Simulation summary

formula & symmetry & system & theory & remark & computed band gap E$_g$ [eV] & observed \\
\hline
Sr$_4$Al$_2$Ge$_2$AsP & No. 6 & - & hybrid DFT (HSE06) & - & 0.67 & - \\
ZnSnBi$_2$ & No. 59 & ε_[001] = -2%, uniaxial & hybrid DFT (HSE06) & - & 0.00 & - \\
Zr2NiGeSi & C2/m & -1.2% biaxial strain in the (001) plane & HISS & - & 0.00 & - \\
Bi$_4$SnTe$_4$ & No. 12 & - & hybrid DFT (HSE06) & - & 0.00 & - \\
C$_{14}$H$_{10}$N$_4$ & No. 2 & - & revPBE0 & - & 4.27 & - \\
TiSHCl & No. 160 & +1.6% biaxial (0001) strain at constant perpendicular cell length & HSE06+D3 & - & 2.10 & - \\
Pb$_4$CdS$_3$Se$_2$ & No. 139 & [001] axis strained by +2.4%, remaining dimensions unchanged & GW (G0W0 from r2SCAN) & - & 0.94 & - \\
MgSn$_4$Se$_5$ & No. 166 & - & vdW-DF-C09 & - & 0.00 & - \\
InAl3As3P & Amm2 & +3% shear strain between [100] and [001] & hybrid DFT (HSE06) & - & 1.69 & - \\
rock-salt NaF & No. 225 & -1.6% (001) biaxial strain & HSE06@PBE & - & 8.66 & unstrained NaF (NaCl structure, Fm-3m): band gap 11.6 eV \\
FeF$_3$ & No. 221 & AFM ↑↓↑↓ & DFT (LDA) & - & 0.00 & - \\
Sn2HgZnS4 & Cm & - & TASK & - & 1.26 & - \\
LuSeO3F & P-1 & - & AM05 & - & 4.05 & - \\
XeF$_2$ & No. 139 & [001] axis strained by +1.5%, remaining dimensions unchanged & DD-PBE0 & - & 7.32 & - \\
SrMg4O5 & C2/m & +1.5% biaxial strain in the (001) plane & DFT-PBEsol & - & 3.45 & - \\
WGa$_8$ & No. 139 & - & DFT (r2SCAN) & - & 0.00 & - \\
In7GaAs4P4 & Pm & - & DFT (r2SCAN) & - & 0.46 & - \\
YTlSe$_2$ & No. 166 & lattice parameters set to ScTlSe$_2$ values & mBJ & - & 1.26 & - \\
α-WCl$_6$ & - & +6.75% shear, axes [1$\bar{1}$00] and [11$\bar{2}$0] & r2SCAN+D3(BJ) & - & 1.82 & - \\
Pd$_3$V$_2$S$_8$ & No. 164 & - & r2SCAN+D3(BJ) & - & 1.04 & - \\
Ba$_2$ZnMoO$_6$ & No. 225 & - & sX-LDA & - & 3.49 & - \\
Cd$_6$Mg$_2$Se$_5$Te$_3$ & No. 156 & - & DFT-PBEsol & - & 0.22 & - \\
CuAgNi$_2$Al$_2$ & No. 38 & - & DFT-PBEsol & - & 0.00 & - \\
Al4N2PAs & Cm & on the lattice of Ga4N2PAs & DFT-PBEsol & - & 0.00 & - \\
Cs$_2$TlCrF$_6$ & No. 225 & - & HSEsol & - & 5.39 & - \\
AuIn$_2$ & No. 62 & +0.8% (100) biaxial strain & DFT (r2SCAN) & - & 0.00 & unstrained AuIn2 (Fm-3m): band gap 0 eV (a metal, no gap) \\
LiVPt2 & P4/mmm & - & WC & - & 0.00 & - \\
GaBNP & No. 12 & - & optB88-vdW & - & 1.41 & - \\
ZrSnS4 & P-4m2 & - & GW (G0W0 from PBEsol) & - & 1.79 & - \\
B2 ZnO & - & - & hybrid DFT (HSE06) & doubtful & 0.80 & ZnO (P63mc): band gap 3.3 eV (298 K) \\
Cu$_3$AuSn$_6$ & No. 166 & - & HISS & - & 0.00 & - \\
TaVNi$_4$ & No. 59 & - & PBEsol+DMFT & - & 0.00 & - \\